1. Ag₆InSb in Pmm2, No. 25, neutral vacancy on the Ag sublattice (V_Ag) (site 2 of 4), supercell size: 32 atoms: DFT (PBEsol) DOS near EF (about ±0.4 eV) 0.290 states/eV per atom
2. Zr6C3O2 in C2/m: BEEF-vdW DOS near EF (about ±0.4 eV) 0.312 states/eV per atom
3. Pb₂Ge₅Se₅Te₂ in Imm2, No. 44: DFT (r2SCAN) E_form -0.22 eV per atom
4. FeB-type HfSi in Pnma, No. 62, neutral vacancy on the Hf sublattice (V_Hf), supercell size: 32 atoms: DFT (r2SCAN) avg. 1NN radial relaxation around the defect (+ outward, − inward) -0.070 Å, displacement d_max of the most displaced host atom 0.103 Å
5. SnGeIn₄Se₈ in R3m, No. 160: DFT (r2SCAN) DOS near EF (about ±0.4 eV) 0.227 states/eV per atom
6. SiSn in Pmna, No. 53: DFT-LDA theoretical band-gap energy 0.00 eV
7. InAl₂P₂Sb in I4̄m2, No. 119, (100) surface plane, t_film = 6.2 Å: GW (G0W0 from r2SCAN) theoretical direct gap Eg,dir 1.701 eV
8. CdZn4S2Se3 in Imm2, F substituting for S (next to 4 Zn), 1 in 6: DFT (r2SCAN) ΔE_sub 0.14 eV
9. RbKCaH₄ in I4mm, No. 107: DFT-LDA (remark: doubtful) electron effective mass m* 1.10 m_e
10. Mn3FePt2Ni6 in Pmm2, neutral Ni vacancy (site 3 of 3), 24-atom cell: DFT (PBEsol) avg. 1NN radial relaxation around the defect (+ outward, − inward) -0.016 Å, displacement d_max of the most displaced host atom 0.091 Å
11. NbOBr₂, In atom occupying a Nb lattice site (In_Nb) in a sheet, on 1 of 8 sublattice sites: DFT (r2SCAN) conduction band minimum below the vacuum level 5.16 eV
12. Pd₂Cu₁₃ in P1̄, No. 2, neutral vacancy on the Cu sublattice (V_Cu) (site 4 of 7), supercell size: 30 atoms: HSEsol DOS near EF (about ±0.4 eV) 0.232 states/eV per atom
13. Ti₃Pd₅ in P4/mmm, No. 123: DFT (r2SCAN) unit-cell parameter a 3.279 Å, c-axis lattice parameter 11.46 Å [measured: a = 3.263, c = 11.436 Å (tetragonal tP8)]
14. TaRhCu4 in F-43m: DFT (PBEsol) DOS near EF (about ±0.4 eV) 0.418 states/eV per atom, Hill shear modulus 92.36 GPa, VRH-averaged elastic modulus E 243.2 GPa, C11 361.0 GPa, C12 150.5 GPa, C44 84.65 GPa
15. TaNb₂As in I4̄, No. 82, (100) surface plane, t_film = 10.3 Å: DFT (r2SCAN) DOS near EF (about ±0.2 eV) 0.716 states/eV per atom
16. Hf₃ZrIr₄Ni₄ in Cm, No. 8: r2SCAN+rVV10 E_form -0.68 eV per atom
17. CaLaPt4 in F-43m, Pd substituting for Pt, 1 in 16: hybrid DFT (HSE06) DOS near EF (about ±0.4 eV) 0.502 states/eV per atom
18. MgSc₂Ir in P4/mmm, No. 123, (110) surface plane, t_film = 17.6 Å: hybrid DFT (HSE06) electron work function 3.53 eV
19. vacancy-ordered double perovskite K2TiCl6 in Fm-3m, (111) surface, 22.5 Å film: TM theoretical direct gap Eg,dir 2.357 eV
20. Y₂GaSi₂ in P4/mbm, No. 127: DFT-LDA DOS near EF (about ±0.4 eV) 0.375 states/eV per atom
21. Hf₅TiSi₄ in P4/m, No. 83: PET-MAD-S 1.6 (machine-learned potential) E_form -0.85 eV per atom
22. TiPdAl in P6₃/mmc, No. 194: EAM (force field) incompressibility 93 GPa
23. GaAlAsSb in Cm, (010) surface, 10.6 Å film: DFT (PBEsol) surface energy σ 0.50 J m-2
24. TaW₅Au₂ in P4̄m2, No. 115: DFT (PBEsol) (remark: doubtful) alloy formation enthalpy from the Pm3̄n parent compounds W₃Au and Ta₃Au -6.909 meV atom⁻¹
25. PbFAt in P4/nmm, No. 129, 2D sheet, 1-layer slab: r2SCAN+rVV10 conduction band minimum below the vacuum level 4.11 eV
26. YBiO₃ in R3c, No. 161: hybrid DFT (HSE06) E_form -2.44 eV per atom
27. MnPt₄Pd₃ in I4/mmm, No. 139, neutral O interstitial (Oᵢ), supercell size: 32 atoms: DFT (PBEsol) DOS near EF (about ±0.4 eV) 1.079 states/eV per atom, spin polarization ratio near the Fermi energy 17.16 %, total magnetization of the cell 17.39 μ_B, maximum atom-resolved spin moment 3.710 μ_B
28. TiPd₄ in I4/m, No. 87, (001) surface plane, t_film = 5.8 Å: DFT (PBEsol) electron work function 4.60 eV
29. Cd₂ZnS₂Te in P3m1, No. 156, (112̄0) surface plane, t_film = 10.4 Å: PET-OMAD-S+D3(BJ) (machine-learned potential) surface energy σ 0.42 J m-2
30. Ba4SeSTe2 in Pmm2: DFT (r2SCAN) E_form -2.24 eV per atom
31. Ag₈In₂Sn in C2/m, No. 12, (110) surface plane, t_film = 8.1 Å: r2SCAN+D3(BJ) surface energy σ 1.19 J m-2
32. Ge₂AlTaO₆, Bi atom occupying a Ge lattice site (Bi_Ge) in a sheet, on 1 of 6 sublattice sites: hybrid DFT (HSE06) theoretical max. energy gap near EF 2.605 eV, theoretical energy gap between occupied and unoccupied states 1.170 eV, total magnetization of the cell 1 μ_B, maximum atom-resolved spin moment 0.317 μ_B